{"compound": "OH-covered m-HfO2(-111) (terminal hydroxyls: 2.3 nm⁻², bridging hydroxyls: 2.3 nm⁻²)", "system": "reaction O-H* + MoCl5 → O-MoCl4* + HCl (with that O pulled off the surface), supercell area 1.31 nm², p_gas = 10 Pa", "method": "transition-state theory on HSE06-D3(BJ)//r²SCAN+rVV10", "remark": "r2SCAN+rVV10 missed its lab check on sticking probabilities; a lower path may exist; includes a rearrangement of the surface; other bonds change too; with estimated vibrations", "Arrhenius activation energy of the reaction from the adsorbed state (250 °C) [eV]": 1.34, "log10 of the rate constant of the reaction from the adsorbed state in s⁻¹ (250 °C)": 0.1}
{"compound": "amorphous SiO2 with 4.1 OH per 100 Å² of surface", "system": "reaction [C6H5O]* + Ru(tmm)(CO)3 → [C6H5O]Ru(tmm)(CO)2* + CO (Ru(tmm)(CO)3 = tricarbonyl(trimethylenemethane)ruthenium) at a full inhibitor layer of phenol (bound by phenol + OH* → C6H5O* + H2O; 4.1 per nm²), supercell area 1.45 nm², p_gas = 10 Pa", "method": "transition-state theory on optB88-vdW//r²SCAN+rVV10", "remark": "not checked against measurements; from a constrained structure, not a true saddle; one patch of a glass that a learned potential made; the slab has a lower form; with estimated vibrations", "Arrhenius activation energy of the reaction from the adsorbed state (250 °C) [eV]": 4.54, "log10 of the rate constant of the reaction from the adsorbed state in s⁻¹ (250 °C)": -31.8, "log10 of the reaction probability per collision (250 °C)": -43.4}